DFT results

Crystal  Symmetry  Case  Method  Remark  ⁹¹Zr Fermi contact term A_iso [MHz]
monoclinic zirconia  P2_1/c  Ir incorporated on the Zr sublattice (Ir_Zr), charge -2, spin 1/2, about C1 symmetry, nucleus: Zr with 7 O at 2.03 to 2.29 Å, 3.81 Å from the atom with the most spin  DD-PBE0 on HSE06 geometries  hardly checked against measurements for such a metal; this charge is never the stable one; the isotropic part is numerically unsure by about 3 MHz; the isotropic part lacks core polarization  4.12